nickel palladium aluminum phosphide (Ni₄PdAlP) (P4/mmm), (100) slab, a half-occupied layer of Ni₂Al termination above Ni₂PdP | DFT (r2SCAN) | specific surface energy 2.17 J m-2
intermetallic ZrIn(100) surface (P4/mmm), a half-occupied layer of In termination above Zr | DFT (r2SCAN) | specific surface energy 1.53 J m-2
SbAsTe₃(100) surface (C2/m), Te termination above AsTe | r2SCAN+rVV10 | specific surface energy 0.21 J m-2
Ba3Sn5 (Cmcm), (111) surface, ending in Ba over Ba and Sn | DFT (r2SCAN) | specific surface energy 0.47 J m-2
Te2SeO7 (Pmn21), (010) surface, ending in O over Se, 2 O and O | r2SCAN+rVV10 | specific surface energy 0.35 J m-2
vanadium arsenide (V₃As₂) (P4/m), (110) slab, a half-occupied layer of V termination above 2 As | DFT (r2SCAN) | specific surface energy 1.43 J m-2
calcium palladium arsenide (CaPd₂As₂) (I4/mmm), (001) slab, a half-occupied layer of Ca termination above As | DFT (r2SCAN) | specific surface energy 0.91 J m-2
yttrium telluride (YTe₃) (Cmcm), (010) slab, 2 Te termination above Y | r2SCAN+rVV10 | specific surface energy 0.19 J m-2
CoSnB₂O₆(011̄2) surface (R3̄), a half-occupied layer of O termination above a half-occupied layer of B₂O₂, a half-occupied layer of O and CoSn | r2SCAN+U | specific surface energy 1.04 J m-2
KPO3NH3 (P21/c), (001) surface, ending in K over O | DFT (r2SCAN) | specific surface energy 0.39 J m-2
alpha-CaB₂H₈(011) surface (Fddd), H termination above B, 3 H and Ca | DFT (r2SCAN) | specific surface energy 0.20 J m-2
lutetium copper silicide (LuCuSi) (P6₃/mmc), (0001) slab, a half-occupied layer of Lu termination above CuSi | DFT (r2SCAN) | specific surface energy 1.77 J m-2
beta-MoB(010) surface, B termination above Mo | DFT (r2SCAN) | specific surface energy 2.80 J m-2
lanthanum scandium carbide (LaScC) (Pmmn), (001) slab, La termination above C | r2SCAN+rVV10 | specific surface energy 0.57 J m-2
titanium silicide (Ti₅Si₄) (P4₁2₁2), (110) slab, Ti₅Si₄ termination above 2 Si | DFT (r2SCAN) | specific surface energy 2.04 J m-2
Mn₃SiO₄F₂(100) surface (Pnma), 2 F termination above MnO | r2SCAN+U | specific surface energy 0.75 J m-2